Simulation summary

Compound  Symmetry  System  Method  Result
ordered Hf0.5Zr0.5N  C2/m  C_N (next to 2 Hf and 4 Zr), 25% C substitution  BLYP  density of states within about 0.4 eV of the Fermi level 0.286 states/eV per atom
RuCoAl2  Fm-3m  neutral Al vacancy, 32-atom cell  r²SCAN+rVV10  density of states within about 0.4 eV of the Fermi level 0.735 states/eV per atom
HfSe3SnTe  P3m1  Cl_Se (site 1 of 3), 8.33% Cl substitution  rev-vdW-DF2  density of states within about 0.4 eV of the Fermi level 0.241 states/eV per atom
HfZr2CN2  Imm2  Cl substituting for N (site 1 of 2), 10% Cl  GGA-PBE  density of states within about 0.4 eV of the Fermi level 0.286 states/eV per atom
Ge3Ta5  Fmmm  In_Ge (9-fold site), on 1 of 12 sublattice sites  GGA-PBEsol  density of states within about 0.4 eV of the Fermi level 0.358 states/eV per atom
GeH2SnV2  Pmm2  -  GGA-PBE  density of states within about 0.4 eV of the Fermi level 0.617 states/eV per atom; energy of mixing from VSnH and VGeH in the P-6m2 structure 30.14 meV/atom
NTi  -  Cl_N, on 1 of 16 sublattice sites  LDA  density of states within about 0.4 eV of the Fermi level 0.396 states/eV per atom
As2LaNi2  Cmme  Cr_Ni (4-fold site), on 1 of 12 sublattice sites  GGA-PBEsol  density of states within about 0.4 eV of the Fermi level 0.509 states/eV per atom; spin polarisation near the Fermi level 1.79 %; net spin moment of the cell 2.667 μB; largest spin moment on one atom 2.385 μB